Calculated properties

[DFT-HSE06] 4H-silicon carbide, S_C–v_C center, C(h)–C(h) pair, M = 1 μB (q = +1), M = 0 μB (q = 0): trap level Et − Ev (1+/0) = 1.66 eV, donor ionization energy (1+/0) = 1.48 eV
[RPBE on rescaled r2SCAN geometries] an extra S atom in amorphous TiN, in one cell, at the highest saddle of the easiest endless path, with nearby atoms Ti 2.22, Ti 2.25, Ti 2.32, Ti 2.39, Ti 2.47 Å away, without zero-point energy (remark: not checked against measurements; a site's energy may be too low, if the glass itself settled; a most stable site has a host atom moved to another place, and a lower one may have been missed; an unconverged hop may be higher; for H in metallic glasses such barriers are mostly above the measured ones; a learned potential made the glass): activation energy for diffusion = 4.17 eV
[DD-PBE0 on HSE06 geometries] beta-gallia, Li_Ga–v_O center, charge -1, spin 1/2, on the O site with 3 Ga at a mean 1.91 Å and the Ga site with 6 O at a mean 2.00 Å, about C1 symmetry, nucleus: Ga with 3 O at 1.85 to 1.90 Å, with the most spin (remark: this charge is never the stable one; the isotropic part lacks core polarization): A_iso(⁶⁹Ga) = 3036 MHz, b(⁶⁹Ga) (axial hf term, A∥ = a + 2b) = 86.1 MHz
[r2SCAN-D4/SMD//B3LYP-D4] Si(NH2)2(OH)-NHSiH3 + HF reaction in water (Si–N bond breaking, silicon nitride cluster model), A-type (associative) path, +1 explicit H2O, 1 M etchant (remark: this method missed its lab check): reactant-complex free energy at 25 °C, referenced to the free reactants = -6.4 kJ mol⁻¹, Gibbs free energy change at 25 °C from the separated reactants to transition state 1 (Si-F bond-forming step) = 9.3 kJ mol⁻¹, Gibbs free energy of the first intermediate (adduct) relative to the separated reactants at 25 °C = -61.3 kJ mol⁻¹, Gibbs free energy of TS2 (2 H transfers) relative to the separated reactants at 25 °C = 2.9 kJ mol⁻¹, second-intermediate free energy referenced to the free reactants (adduct, 25 °C) = -12.3 kJ mol⁻¹, Gibbs energy ΔG of the Si–N bond-breaking transition state TS3 at 25 °C referenced to infinitely separated reactants = -4.2 kJ mol⁻¹
[RPBE//rev-vdW-DF2] dissociation of adsorbed O2 into 2 adsorbed O on Rh(111) precovered with 1.3 hexafluoroacetylacetonate per nm², 1.57 nm² cell, hfac: hexafluoroacetylacetonate (remark: not checked against measurements): reaction energy with each species adsorbed separately = -2.43 eV
[DFT-r2SCAN] zinc telluride, Al_Zn–v_Te center, Cs-symmetric defect, net charge +1 (remark: the structure may be metastable in r2SCAN): Al-Zn bond distance at the defect in the 64-site cell with one k-point = 2.607 Å, net integrated spin magnetization = 0 μB
[LAK on r2SCAN geometries] a-Ga-Zn-O (cation ratio Ga:Zn = 1:1), O atom (bonded to 1 Ga and 2 Zn; 3.14 Å from the defect) at an O vacancy holding two H (charge +2; as one H on metal and a hydroxyl; the missing O was bonded to 1 Ga and 2 Zn; nearest metals Ga at 1.7 Å, Zn at 2.1 Å, Zn at 2.1 Å, Zn at 2.9 Å and Zn at 3.8 Å) (remark: such values missed their lab check; a learned potential made the glass): ¹⁷O QCC (C_Q) = 3.45 MHz
[r2SCAN+rVV10] amorphous Ta2O5 bearing 4.7 OH groups per square nanometer, surface O atom (bonded to H and Ta, and to Mo of the adsorbate; 1.9 Å below the adsorbate-free surface's top heavy atom) beside intact adsorbed MoO2Cl2, adsorbed at a surface density of 0.79 × 10¹⁴ per cm² (remark: one small patch, and a learned potential made the glass; the surface is metastable, as it has a lower form): O-H bond distance = 0.96 Å, O-Ta bond distance = 2.20 Å, O(surface)-Mo(adsorbate) bond distance = 2.05 Å
[r2SCAN+rVV10] MgO(111) (hydroxylated, initial bridging OH: 13.1 nm⁻², OH replaced by F: 9.8 nm⁻²), reaction OH(surface) + HF(g) → F(surface) + H2O(g), periodic surface cell, 0.92 nm² in area (remark: not checked against measurements): mean reaction energy between zero coverage and this coverage = -0.76 eV, mean reaction energy between 6.6 nm⁻² and this coverage = -0.61 eV
[r2SCAN+rVV10] a single Ni adatom on Ti(0001) under 1.5% of biaxial tension (remark: not checked against measurements; the adatom is metastable, as it's lower once it enters or rearranges the surface; the saddle is unconfirmed): lowest hopping diffusion barrier = 0.121 eV
[binary-encounter-Bethe (BEB) theory on G0W0 levels//ωB97X-D3(BJ)] gaseous AlH2(nBu), name: butyldihydridoaluminium (remark: this method missed its lab check): total electron-impact ionization cross section at the peak = 15.8 Å²
[r2SCAN ΔSCF on r2SCAN+rVV10 geometries] hydroxylated monoclinic ZrO2(-111), with 4.5 bridging OH per nm², Si atom (bonded to 4 O, and to O of the surface) of intact adsorbed Si(OEt)4, coverage 0.75 per nm² (remark: not checked against measurements; a bond of the surface opens): core-level Si 2p3/2 binding-energy shift (relative to Si bonded to 4 O in gaseous Si(OEt)4) = 0.15 eV, initial-state part of the Si 2p3/2 shift (relative to Si bonded to 4 O in gaseous Si(OEt)4) = 1.58 eV, final-state (screening) part of the Si 2p3/2 shift (relative to Si bonded to 4 O in gaseous Si(OEt)4) = -1.43 eV